Calculated properties

Calculations on Ba2IrInN (P4/mmm) with r²SCAN+rVV10 yield a states at the Fermi level per eV per atom of its element (Ba 5d) of 0.32, a states at the Fermi level per eV per atom of its element (Ir 5d) of 0.46, a states at the Fermi level per eV per atom of its element (In 5s) of 0.052, a states at the Fermi level per eV per atom of its element (In 5p) of 0.79 and a states at the Fermi level per eV per atom of its element (N 2p) of 0.19. With DFT-r2SCAN, we obtain for MgZnSe2 (No. 156) a distance to the next valence band of 0.00 eV. With DFT-r2SCAN, we obtain for Sr2Pt3Zn5 (No. 72) a field gradient Vzz (Sr) of 2.34 ×10²¹ V/m², a field gradient's asymmetry (Sr) of 0.27, a quadrupole coupling size (Sr) of 17.3 MHz and a highest NQR line (Sr) of 2.86 MHz. Calculations on Y5Au2Sb (I4/mcm) with DFT-r2SCAN yield a colour CIELAB (L*) of 73, a colour CIELAB (a*) of 1, a colour CIELAB (b*) of 10 and a colour CIELAB (C*) of 10. With DFT-r2SCAN, we obtain for HfTiAuIn (No. 99) a sizes of spin moments (with spin-orbit coupling, Ti) of 0.79 μB and a net spin moment (with spin-orbit coupling) of 0.91 μB per formula unit. Calculations on Ti3Ta2B6 (No. 65) with DFT-r2SCAN yield a field gradient Vzz (Ta) of -10.0 ×10²¹ V/m², a field gradient's asymmetry (Ta) of 0.87, a quadrupole coupling size (Ta) of 767 MHz and a highest NQR line (Ta) of 151 MHz. With r²SCAN+U, we obtain for CsNaUCl6 (No. 163) a band centre from the valence band top (filled shells, Cl 3p) of -2.31 eV. Calculations on Mg2ScSbO6 (No. 146) with DFT-r2SCAN yield an elastic constant (C15) of -6.2 GPa. Calculations on TaRhPt3 (No. 15) with DFT-r2SCAN yield a states at Fermi level with spin-orbit coupling of 0.91 per eV per atom and a cohesive energy with spin-orbit coupling of 6.22 eV/atom. Calculations on GdSnGe (No. 63) with DFT-r2SCAN yield a states at the Fermi level of 0.42 per eV per atom. Calculations on CrFe2GaN (C2/m) with DFT-r2SCAN yield a volume of 12 Å³/atom. With DFT-r2SCAN, we obtain for B19 TiAu a mean Bader charge (Ti) of 1.32 e and a mean Bader charge (Au) of -1.32 e.